a-InGaZnO₄ model prepared by cooling at 3 K/ps, In atom (neighbours O at 2.07, 2.09, 2.10, 2.10 and 2.24 Å; nearest metal Zn at 3.10 Å), quenched sample no. 2, free of defects by LAK ΔSCF on r2SCAN geometries (remark: not checked against measurements; a learned potential made the glass) => In 3d core-level binding energy shift relative to the In average in the defect-free film -0.08 eV